BiSrSbB$_2$O$_7$ (R3) was studied in RPA@r²SCAN, where its energy of formation equals -2.22 eV per atom.
Within PBEsol, Pd$_2$Co$_3$Si$_5$ (C2/m) is found to have an energy of formation of -0.46 eV per atom.
Within LDA, Pd$_6$Te$_5$S (R32) is found to have an energy of formation of -0.36 eV per atom.
PtCuGaIn (F-43m) was studied in RPA@r²SCAN, where its energy of formation equals -0.26 eV per atom.
Within r2SCAN, AlPt$_2$Hf (Fm-3m) is found to have an energy of formation of -1.07 eV per atom.
InCuMg$_5$ (P4/mmm) was studied in MACE-MPA-0 (machine-learned potential), where its energy of formation equals -0.05 eV per atom.
Within SevenNet-l3i5 (machine-learned potential), CuTa$_5$ (P4/mmm) is found to have an energy of formation of 0.01 eV per atom.
Within HSE06, NbMgO$_3$ (Cmcm) (remark: doubtful: it includes the strain energy of another functional's geometry) is found to have an energy of formation of -2.65 eV per atom.